Calculated properties

We ran r²SCAN+rVV10 on the (110) surface of CdZnI4 in I41cd (remark: perhaps lowered by a distortion) and found that its surface energy per unit area is 0.2 J m⁻². We ran r²SCAN+U on Cs5NiO4 in Pbca and found that its bulk modulus B is 14 GPa. When CuAgAsP3 in P21 (temperature: 600, bands: hse06, carriers: holes, doping: 19) is calculated with strained cells' levels (r²SCAN, without spin-orbit coupling), the DP constant for holes is 2.6 eV. When HfBe2 in P6/mmm is calculated with r²SCAN, the mean atomic volume is 13 Å³ per atom.